DFT results

Q: What does SCAN give for intermetallic Sc2Zn2Sn (space group C2/m)?
A: The electronic DOS in a window of about ±0.4 eV centered on the Fermi energy is 0.660 states/eV per atom.

Task: estimate the BEEF-vdW result for intermetallic IrRh5Al8 (space group P2/m).
Answer: electronic DOS in a window of about ±0.4 eV centered on the Fermi energy 0.438 states/eV per atom and energy relative to the composition-weighted average of Ir3Al4 and Rh3Al4 in their R-3m forms 9.207 meV per atom

Task: estimate the DFT-PBEsol result for intermetallic Fe3GaAl2 (space group P4/mmm).
Answer: electronic DOS in a window of about ±0.4 eV centered on the Fermi energy 1.116 states/eV per atom and largest atomic spin magnetic moment 0.786 μB

Q: What does DFT-r2SCAN give for Al_B in scandium vanadium iridium boride (Sc2VIr5B2) (space group P4/mbm) (1 of 8 replaced)?
A: The electronic DOS in a window of about ±0.4 eV centered on the Fermi energy is 0.409 states/eV per atom, the degree of spin polarisation around E_F is 23.49 % and the largest atomic spin magnetic moment is 0.634 μB.

Q: What does TASK give for V_Pd⁰ (site 2 of 5) in intermetallic Pd14AuBi (space group P4/mmm) (32 atoms/cell)?
A: The electronic DOS in a window of about ±0.4 eV centered on the Fermi energy is 1.195 states/eV per atom.

Task: estimate the DFT-r2SCAN result for CSi4Sn3 (space group Cm) (remark: doubtful).
Answer: electronic DOS in a window of about ±0.4 eV centered on the Fermi energy 0.277 states/eV per atom

Task: estimate the r²SCAN+rVV10 result for Sc_W in hexagonal tungsten carbide (space group P-6m2) (1 of 18 replaced).
Answer: electronic DOS in a window of about ±0.4 eV centered on the Fermi energy 0.288 states/eV per atom

Task: estimate the DFT-r2SCAN result for yttrium scandium boride (YScB4) (space group P6/mmm).
Answer: electronic DOS in a window of about ±0.4 eV centered on the Fermi energy 0.287 states/eV per atom

Q: What does DFT (LDA) give for Ga_Al in MnAl (manganese aluminum) (space group P4/mmm) (25% Ga-doped)?
A: The electronic DOS in a window of about ±0.4 eV centered on the Fermi energy is 0.646 states/eV per atom, the degree of spin polarisation around E_F is -32.78 %, the net spin magnetisation per cell is 8.507 μB and the largest atomic spin magnetic moment is 2.059 μB.

Q: What does WC give for C2Ge2SiSn3 (space group Pm)?
A: The electronic DOS in a window of about ±0.4 eV centered on the Fermi energy is 0.238 states/eV per atom.

Q: What does OFR2 give for CHfN4Zr4 (space group I4mm) (remark: doubtful)?
A: The electronic DOS in a window of about ±0.4 eV centered on the Fermi energy is 0.286 states/eV per atom.

Q: What does r²SCAN+rVV10 give for hafnium titanium chromium nitride (Hf2Ti2Cr3N7) (space group R3m) (remark: doubtful)?
A: The electronic DOS in a window of about ±0.4 eV centered on the Fermi energy is 0.272 states/eV per atom, the degree of spin polarisation around E_F is -27.75 % and the largest atomic spin magnetic moment is 2.364 μB.

Task: estimate the optB88-vdW result for U3Pd2PtIn3 (space group P-6).
Answer: electronic DOS in a window of about ±0.4 eV centered on the Fermi energy 1.929 states/eV per atom, degree of spin polarisation around E_F 68.85 % and largest atomic spin magnetic moment 2.158 μB

Task: estimate the DFT-r2SCAN result for a neutral Ta vacancy in Hf3Ta2Ge3 (space group P63/mcm) (32-atom cell).
Answer: electronic DOS in a window of about ±0.4 eV centered on the Fermi energy 0.474 states/eV per atom

Task: estimate the DFT-r2SCAN result for a neutral Nb vacancy in TaNb2W5 (space group I4/mmm) (32-atom cell).
Answer: electronic DOS in a window of about ±0.4 eV centered on the Fermi energy 0.606 states/eV per atom

Task: estimate the DFT-HSE06 result for V_Zr⁰ in zirconium rhodium arsenide (ZrRhAs) (space group P31m) (27 atoms/cell) (remark: doubtful: the average over energy may be far from the value at the Fermi level itself, and can even change the other way).
Answer: electronic DOS in a window of about ±0.4 eV centered on the Fermi energy 0.385 states/eV per atom